First-principles data

Mn replacing Cu at the Σ5 [001](210) symmetrical tilt boundary of fcc Cu, boundary area 0.14 nm² per manganese atom, laterally clamped tension normal to the boundary at 0 K, bicrystal with 30 sites, least width 3.6 Å, boundary spacing 12 Å, clean bicrystal length as gauge length, tension counted positive
functional: PBEsol
tensile stress at 0% strain: -2.9 GPa
tensile stress at 3% strain: 2.8 GPa
tensile stress at 6% strain: 7.7 GPa
tensile stress at 9% strain: 11.8 GPa
tensile stress at 12% strain: 15.1 GPa
tensile stress at 15% strain: 17.7 GPa

Σ7 (321)[-111] symmetric tilt boundary in fcc Al doped substitutionally with Ga, boundary area 0.30 nm² per gallium atom, laterally clamped tension normal to the boundary at 0 K, bicrystal with 52 sites, least width 4.9 Å, boundary spacing 14 Å, clean bicrystal length as gauge length, tension counted positive
functional: r²SCAN
tensile stress at 0% strain: 0.2 GPa
tensile stress at 3% strain: 3.7 GPa
tensile stress at 6% strain: 5.6 GPa
tensile stress at 9% strain: 6.8 GPa
tensile stress at 12% strain: 7.2 GPa
tensile stress at 15% strain: 8.1 GPa

interstitial B at the Σ5 (310)[001] symmetric tilt grain boundary in CsCl-type NiAl, one B atom per 0.52 nm² of boundary, pulled along its normal at 0 K with the lateral lattice held, 112-site bicrystal 5.7 Å across at its narrowest with boundaries 13 Å apart, strain counted from the clean bicrystal's length, tension positive
functional: PBEsol
tensile stress at 18% strain: 21.9 GPa